Simulation summary

[r²SCAN+rVV10] VCr7 (space group Pm-3): formation energy per atom = 0.31 eV atom⁻¹